Within DFT (PBEsol), phosphorus replacing niobium at the pure edge (1/2)⟨111⟩ dislocation in Nb (Im$\bar{3}$m) (Burgers vector 1/2⟨111⟩, line along ⟨112⟩, glide plane (110), one defect per 8.0 Å of line) is found to have a shortest bond length of P at the dislocation core of 2.48 Å, a Loewdin partial charge of the phosphorus atom at the dislocation core of -0.15 e, a core-centre distance of the minimum-energy site of 0.9 Å and an excess Voronoi volume of its most stable site in the clean dislocation core of -3.1 %.